Calculated properties

Task: estimate the r²SCAN result for delafossite ScCuO2 (R-3m) (+4.5% (0001) biaxial strain).
Answer: energy relative to the unstrained structure 34.20 meV per atom and average of the two in-plane principal stresses (tension taken as positive) 9.174 GPa

Q: What does PET-MAD-S 1.6 (machine-learned potential) give for indium antimonide (Pmna) (+3% [001] uniaxial strain)?
A: The energy relative to the unstrained structure is 3.889 meV per atom and the uniaxial stress (tension positive) is 1.362 GPa.